DFT results

* L10 TaIr: PBEsol heat of formation -0.60 eV/atom
* monoclinic Rb2InAlS4 (No. 10): SCAN (remark: doubtful: it includes the strain energy of another functional's geometry) heat of formation -1.19 eV/atom
* WPt8 (I4/mmm): HSE06 heat of formation -0.25 eV/atom
* TaMo5 (Cmmm): RPA@r2SCAN (remark: doubtful: it includes the strain energy of another functional's geometry) heat of formation -0.10 eV/atom
* rhombohedral Cd4ZnS3Se2 (No. 160): PET-OMAD-S (machine-learned potential) heat of formation -0.62 eV/atom
* rhombohedral LaMgAuAg (No. 160): LDA heat of formation -0.54 eV/atom
* Sn2Si5Ge (Pm): PBEsol heat of formation 0.10 eV/atom
* hexagonal CrSnO2 (No. 194): BLYP (remark: doubtful: it includes the strain energy of another functional's geometry) heat of formation -1.55 eV/atom
* Sr3Ga2S6 (I4/mmm): SCAN+rVV10 heat of formation -1.61 eV/atom
* HfTaB4 (P6/mmm): r2SCAN heat of formation -0.88 eV/atom
* cubic KSrHgAs (No. 216): r2SCAN heat of formation -0.73 eV/atom
* cubic NbNi2In (No. 225): AM05 (remark: doubtful: it includes the strain energy of another functional's geometry) heat of formation -0.21 eV/atom
* trigonal V2O (No. 164): LAK heat of formation -1.38 eV/atom; vs expt.: V2O (monoclinic): formation enthalpy -458 kJ/mol (298 K)
* cubic MgZrAuAg (No. 216): SevenNet-0 (machine-learned potential) heat of formation -0.36 eV/atom
* trigonal MoCo2Au2 (No. 164): LAK (remark: doubtful: it includes the strain energy of another functional's geometry) heat of formation 0.31 eV/atom
* tetragonal PbGe9 (No. 119): PBEsol heat of formation 0.09 eV/atom
* tetragonal ZrNbSb (No. 139): TM heat of formation -0.66 eV/atom
* tetragonal LaRh2Si2C (No. 139): PBEsol heat of formation -0.84 eV/atom
* trigonal GeSi6C (No. 156): PBEsol heat of formation 0.29 eV/atom
* Ge5SSe3Te (R3m): TM (remark: doubtful: it includes the strain energy of another functional's geometry) heat of formation -0.16 eV/atom
* orthorhombic La6TlIn3 (No. 25): PBEsol heat of formation -0.42 eV/atom
* Ta5W3N8 (C2/m): HSE06 heat of formation -0.69 eV/atom
* tetragonal SrTaPt (No. 129): HSE06 heat of formation -0.45 eV/atom
* monoclinic Cd2SnO4 (No. 12): PBEsol heat of formation -1.31 eV/atom